Calculated properties

r2SCAN+rVV10 run on C4H5N [Pnma] finished: DOS effective mass md* of the conduction band = 1.6 mₑ, effective density of states for electrons at T = 300 K = 5e+19 cm^-3, ΔE to next CB = 0.28 eV, hole effective mass = 3.8 mₑ, density-of-states mass md* for holes = 6.8 mₑ, VB effective density of states at 300 K = 4.5e+20 cm^-3
DFT (r2SCAN) run on Li2Sr2PuN4 [C2/m] finished: DOS effective mass md* of the conduction band = 6.3 mₑ, effective density of states for electrons at T = 300 K = 4e+20 cm^-3, spacing of the two lowest conduction bands in the spin channel of the CBM = 0.32 eV, hole effective mass = 1.2 mₑ, density-of-states mass md* for holes = 7.1 mₑ, VB effective density of states at 300 K = 4.8e+20 cm^-3
DFT (r2SCAN) run on Sr6Nb2O11 [P1] finished: DOS effective mass md* of the conduction band = 1.6 mₑ, effective density of states for electrons at T = 300 K = 5.2e+19 cm^-3, ΔE to next CB = 0.02 eV, hole effective mass = 8.8 mₑ, density-of-states mass md* for holes = 10 mₑ, VB effective density of states at 300 K = 7.9e+20 cm^-3
DFT (r2SCAN) run on Na3LiZnRuO6 [C2] finished: DOS effective mass md* of the conduction band = 9.6 mₑ, effective density of states for electrons at T = 300 K = 7.5e+20 cm^-3, spacing of the two lowest conduction bands in the spin channel of the CBM = 0.84 eV, hole effective mass = 3.4 mₑ, density-of-states mass md* for holes = 6.8 mₑ, VB effective density of states at 300 K = 4.4e+20 cm^-3